| Compound | System | Functional | TS bond length of the Ti–N bond that is cleaved [Å] | Lower bound on the imaginary vibrational wavenumber of the transition state [cm-1] |
|---|---|---|---|---|
| bare W(110) facet | reaction Ti(NMe2)3* → Ti(NMe2)2* + NMe2* (further dissociation; following Ti(NMe2)4 → Ti(NMe2)3* + NMe2*; the grafted Ti is bonded to four W of the surface), lateral cell area of 1.13 nm² | r2SCAN+rVV10 | 2.93 | 126 |